Calculated properties

cubic diamond (C), vacancy–vacancy defect pair (V_C–V_C), charge 0, spin 1, about C2 symmetry, nucleus: C with 3 C at 1.49 to 1.51 Å, with the most spin, mean of 2 alike; HSE06 (remark: the ground state is unsure; may be spin-contaminated); isotropic ¹³C hyperfine coupling a: 109 MHz; axial ¹³C hyperfine coupling b (A∥ = a + 2b): 30.5 MHz; net spin on the atom (in its Voronoi cell): 0.590 electrons; net s spin on the atom (in its PAW sphere): 0.041 electrons; net p spin on the atom (in its PAW sphere): 0.338 electrons
Ru at an Al site of the [-111] Σ7 (321) symmetric tilt grain boundary in RuAl with the CsCl structure, most stable site, one antisite atom per 1.00 nm²; r2SCAN; shortest Ru-Ru distance from the antisite atom: 2.40 Å; shortest Ru-Al distance from the antisite atom: 2.75 Å; Bader charge of the Ru antisite atom: -0.27 e; Hirshfeld magnetic moment of the Ru antisite atom: 0.00 μB; Voronoi volume of the Ru antisite atom: 13.0 Å³
Σ3 (112)[1-10] symmetric tilt grain boundary (coherent twin) in bcc Nb; r²SCAN + Landauer transport (remark: this method missed its lab check); specific resistance: 0.351 fΩ m²; mean electron reflection probability: 39.8 %; Landauer conductance per area: 1.135 ×10¹⁵ S/m²
the 180° domain wall on (11-20) in wurtzite CdS, the armchair inversion boundary, at -3% biaxial strain across the polar axis; HSE06 on r²SCAN+rVV10 geometries (remark: not checked against measurements); wall energy: 133.6 mJ/m²; barrier for the whole wall to move one step: 125.4 mJ/m²